crystal & symmetry & case & method & remark & result \\
\hline
Na₂Se (disodium selenide) & Pn3̄m, cubic & - & LDA+SOC & - & hole effective mass (harmonic mean over directions) 0.914 mₑ \\
PbFBr & P4/nmm & - & PET-MAD-S 1.6 (machine-learned potential) & doubtful: it includes the strain energy of another functional's geometry & formation enthalpy -1.94 eV per atom \\
ErAgTe₂ & P4̄2₁m, tetragonal & at 2 GPa & DFT (PBEsol) & - & spin polarization ratio near the Fermi energy -79.67 %; maximum atom-resolved spin moment 2.590 μ_B \\
tetragonal CHN & - & at 1.5 GPa & DFT-LDA & - & cell volume per atom 9.6 A^3/atom \\
B4P3As & Amm2 & on the lattice of B4P3Sb & DFT (PBEsol) & - & θD^el 876.1 K \\
carbon dioxide phase III & - & at 2 GPa & DFT-LDA & - & computed direct gap Eg,dir 6.741 eV \\
RbLiMoO₄ (lithium rubidium molybdate) & P31c, trigonal & - & DFT (PBEsol) & - & computed direct gap Eg,dir 4.601 eV \\
RbGdSeS & P2/m, monoclinic & on the lattice of CsGdSeS & DFT (PBEsol) & - & avg. NN distance rNN 2.977 Å; mean Rb-site bond distance (CN = 6) 3.473 Å \\
Pb₃SeTe₂ & P3̄m1, trigonal & - & r2SCAN meta-GGA & - & cell volume per atom 33.0 A^3/atom \\
TiHfCr & Imma & - & r2SCAN meta-GGA & - & formation enthalpy 0.19 eV per atom \\
CdCuO₂ & I4̄2d, tetragonal & - & DFT (PBEsol) & - & density of states within about 0.2 eV of the Fermi energy 0.533 states/eV per atom; spin polarization ratio near the Fermi energy -41.36 %; maximum atom-resolved spin moment 0.538 μ_B \\
GeSi₄C & Imm2, orthorhombic & - & PET-OMat-S (machine-learned potential) & - & G_VRH 70.79 GPa; Hill-averaged Young's modulus 172.7 GPa; isotropic Poisson ratio (VRH) 0.220; empirical-model Hv 10.69 GPa; longitudinal sound speed in the polycrystalline material 7.876 km s⁻¹; isotropic aggregate VS 4.719 km s⁻¹ \\